Simulation summary

At the r2SCAN+rVV10//rev-vdW-DF2 level, H2 on the Al-terminated (110) surface of Al3Ti precovered with 8.6 I/nm² (surface cell area 1.4 nm²) (remark: the same calculation in rev-vdW-DF2 missed its lab check on clean surfaces; the surface itself rearranges; the layer rearranges into a lower form than its reference; the layer has a lower arrangement that the search missed; the search may have missed a lower arrangement of the layer; may include a further rebuilding of the surface) shows an adsorption energy E_ads (negative = bound) of -0.06 eV and a change in adsorption energy relative to the clean surface (positive = weaker binding) of -0.02 eV.